optPBE-vdW predicts that a Hg substitutional on Cd in wurtz-stannite Li2CdGeO4 (site fraction 1/4) has an onset of strong absorption (10 per μm) of 3.055 eV, a reflectance at 589 nm of 13.66 %, a refractive index at 589 nm of 2.172, an extinction coefficient at 589 nm of 0.019, a refractive index at 193 nm of 1.945 and an extinction coefficient at 193 nm of 0.529.
DFT (r2SCAN) predicts that BaSrMgH6 (#156) has an onset of strong absorption (10 per μm) of 4.066 eV, a reflectance at 589 nm of 13.74 %, a refractive index at 589 nm of 2.178, an extinction coefficient at 589 nm of 0.000, a refractive index at 193 nm of 1.861 and an extinction coefficient at 193 nm of 1.590.
DFT (r2SCAN) gives ordered OsSi0.25Ge0.75 (#146) an onset of strong absorption (10 per μm) of 1.105 eV, a reflectance at 589 nm of 47.23 %, a refractive index at 589 nm of 4.710, an extinction coefficient at 589 nm of 1.760, a refractive index at 193 nm of 3.226 and an extinction coefficient at 193 nm of 2.703.
AK13 predicts that HfZr3O8 (I-42m) has an onset of strong absorption (10 per μm) of 5.036 eV, a reflectance at 589 nm of 14.71 %, a refractive index at 589 nm of 2.244, an extinction coefficient at 589 nm of 0.000, a refractive index at 193 nm of 2.928 and an extinction coefficient at 193 nm of 0.926.
DFT (r2SCAN) gives ordered Zr0.75Ti0.25O2 (#6) an onset of strong absorption (10 per μm) of 3.839 eV, a reflectance at 589 nm of 14.45 %, an extinction coefficient at 589 nm of 0.000, a refractive index at 193 nm of 2.417 and an extinction coefficient at 193 nm of 1.304.
DFT (r2SCAN) gives KAlSeS (#5) an onset of strong absorption (10 per μm) of 4.655 eV, a reflectance at 589 nm of 12.04 %, a refractive index at 589 nm of 2.063, an extinction coefficient at 589 nm of 0.000, a refractive index at 193 nm of 2.535 and an extinction coefficient at 193 nm of 1.272.
mBJ predicts that ZnCd4Se5 (I-4) has an onset of strong absorption (10 per μm) of 3.404 eV, a reflectance at 589 nm of 19.88 %, a refractive index at 589 nm of 2.603, an extinction coefficient at 589 nm of 0.115, a refractive index at 193 nm of 1.966 and an extinction coefficient at 193 nm of 1.846.
hybrid DFT (HSE06) gives CaAg2GeS4 (#23) an onset of strong absorption (10 per μm) of 3.670 eV, a reflectance at 589 nm of 17.97 %, a refractive index at 589 nm of 2.472, an extinction coefficient at 589 nm of 0.006, a refractive index at 193 nm of 2.492 and an extinction coefficient at 193 nm of 1.406.
HSEsol predicts that Ag2Zn2InGaS6 (P1) has an onset of strong absorption (10 per μm) of 3.482 eV, a reflectance at 589 nm of 19.48 %, a refractive index at 589 nm of 2.577, an extinction coefficient at 589 nm of 0.088, a refractive index at 193 nm of 2.581 and an extinction coefficient at 193 nm of 1.301.
hybrid DFT (HSE06) gives Hg2SiGeO6 (#148) an onset of strong absorption (10 per μm) of 4.544 eV, a reflectance at 589 nm of 12.50 %, a refractive index at 589 nm of 2.094, an extinction coefficient at 589 nm of 0.000, a refractive index at 193 nm of 2.308 and an extinction coefficient at 193 nm of 0.772.
mBJ predicts that Ag2Ga2SSe3 (C2) has an onset of strong absorption (10 per μm) of 2.911 eV, a reflectance at 589 nm of 21.95 %, a refractive index at 589 nm of 2.756, an extinction coefficient at 589 nm of 0.123, a refractive index at 193 nm of 2.397 and an extinction coefficient at 193 nm of 1.548.
DFT (r2SCAN) predicts that Ca2AgAu3Si2S8 (#3) has an onset of strong absorption (10 per μm) of 3.105 eV, a reflectance at 589 nm of 21.24 %, a refractive index at 589 nm of 2.710, an extinction coefficient at 589 nm of 0.012, a refractive index at 193 nm of 2.185 and an extinction coefficient at 193 nm of 1.544.